Q: What does DFT (r2SCAN) give for Zr5In3S (#193)?
A: The number of 3p electrons per sulfur atom in filled states is 4.4 and the centre of gravity of the occupied S 3p states with respect to the Fermi energy is -5.72 eV.

Task: estimate the DFT (r2SCAN) result for GdScGe (#139).
Answer: number of 4s electrons per germanium atom in filled states 1.4, centre of gravity of the occupied Ge 4s states with respect to the Fermi energy -8.39 eV, number of 4p electrons per germanium atom in filled states 3.3 and centre of gravity of the occupied Ge 4p states with respect to the Fermi energy -2.14 eV

Q: What does DFT (r2SCAN) give for MnCo5Ga4 (#123)?
A: The number of 4p electrons per gallium atom in filled states is 2.4 and the centre of gravity of the occupied Ga 4p states with respect to the Fermi energy is -4.42 eV.

Task: estimate the DFT (r2SCAN) result for BaMgPdSn2 (#129).
Answer: number of 5p electrons per barium atom in filled states 6.0, centre of gravity of the occupied Ba 5p states with respect to the Fermi energy -13.50 eV, number of 4d electrons per palladium atom in filled states 9.4, centre of gravity of the occupied Pd 4d states with respect to the Fermi energy -3.15 eV, number of 5s electrons per tin atom in filled states 1.6 and centre of gravity of the occupied Sn 5s states with respect to the Fermi energy -7.15 eV

Q: What does DFT (r2SCAN) give for TlNiIO6 (P312)?
A: The number of 6s electrons per thallium atom in filled states is 0.8, the centre of gravity of the occupied Tl 6s states with respect to the Fermi energy is -6.45 eV, the number of 6p electrons per thallium atom in filled states is 0.7, the centre of gravity of the occupied Tl 6p states with respect to the Fermi energy is -4.79 eV, the number of 3d electrons per nickel atom in filled states is 8.2 and the centre of gravity of the occupied Ni 3d states with respect to the Fermi energy is -1.55 eV.

Q: What does DFT (r2SCAN) give for La2Ni2Cu3 (C2/m)?
A: The number of 5d electrons per lanthanum atom in filled states is 2.5, the centre of gravity of the occupied La 5d states with respect to the Fermi energy is -2.41 eV, the number of 4f electrons per lanthanum atom in filled states is 0.2, the centre of gravity of the occupied La 4f states with respect to the Fermi energy is -1.94 eV, the number of 3d electrons per nickel atom in filled states is 8.9 and the centre of gravity of the occupied Ni 3d states with respect to the Fermi energy is -1.83 eV.

Q: What does DFT (r2SCAN) give for HfPd6Sn (P4/mmm)?
A: The number of 5d electrons per hafnium atom in filled states is 2.7, the centre of gravity of the occupied Hf 5d states with respect to the Fermi energy is -3.43 eV, the number of 4d electrons per palladium atom in filled states is 9.3, the centre of gravity of the occupied Pd 4d states with respect to the Fermi energy is -3.22 eV, the number of 5s electrons per tin atom in filled states is 1.4 and the centre of gravity of the occupied Sn 5s states with respect to the Fermi energy is -7.78 eV.

Task: estimate the DFT (r2SCAN) result for Ba2IrSi (#164).
Answer: number of 5p electrons per barium atom in filled states 6.0, centre of gravity of the occupied Ba 5p states with respect to the Fermi energy -14.20 eV, number of 5d electrons per iridium atom in filled states 8.5, centre of gravity of the occupied Ir 5d states with respect to the Fermi energy -2.49 eV, number of 3p electrons per silicon atom in filled states 3.5 and centre of gravity of the occupied Si 3p states with respect to the Fermi energy -2.54 eV